## trigonal BaAsTeO6 (P312, No. 149)
DFT-r2SCAN results
permittivity at 633 nm (ε1): 4.1
permittivity at 633 nm (ε2): 0.02